Calculated properties

formula  system  theory  remark  nuclear quadrupole coupling constant C_Q of ¹⁷O [MHz]
InGaZnO4 (amorphous, low density, 5.24 g/cm³)  O atom (bonded to 2 In and 1 Ga; 3.77 Å from the defect) at an O vacancy holding two H (charge +2; as one H on metal and a hydroxyl; the missing O was bonded to 2 Ga and 1 Zn; nearest metals Ga at 1.7 Å, Ga at 1.9 Å, In at 4.0 Å, Ga at 4.0 Å and Zn at 4.2 Å)  LAK on r2SCAN geometries  such values missed their lab check; a learned potential made the glass  4.35